Task: estimate the rigid-ion Morse (force field) result for SnTiLi<sub>4</sub>O<sub>6</sub> [C2/m, no. 12] (remark: doubtful: the cell and its end members may not have kept one structure).
Answer: Li<sub>2</sub>SnO<sub>3</sub>–Li<sub>2</sub>TiO<sub>3</sub> mixing energy (Cmmm endmembers as reference) -0.404 meV per atom